Compound  Symmetry  System  Functional  Closest F-Cu contact [angstrom]  F off-site displacement [angstrom]
Cu  Fm-3m  pair of substitutional Ni and F atoms on the Cu sublattice, supercell of 108 sites, pair 3.99 Å apart on sites 3.57 Å apart, no host atom adjacent to both  r²SCAN  2.22  0.43